Simulation summary

NiIr₃Si₂ (Pmc2₁, No. 26), iridium-193 Mössbauer spectra | DFT (r2SCAN) | mean isomer shift δ with respect to metallic iridium: -0.56 mm/s
Sr₃Ir₈B₆ (Fmmm, No. 69), iridium-193 Mössbauer spectra | DFT (r2SCAN) | mean isomer shift δ with respect to metallic iridium: 0.12 mm/s
Fe₂Rh₃Ir₅ (C2/m, No. 12), iridium-193 Mössbauer spectra | DFT (r2SCAN) | mean isomer shift δ with respect to metallic iridium: 0.50 mm/s
Ca₂Ir₃InGa₄ (P4̄m2, No. 115), iridium-193 Mössbauer spectra | DFT (r2SCAN) | mean isomer shift δ with respect to metallic iridium: 0.70 mm/s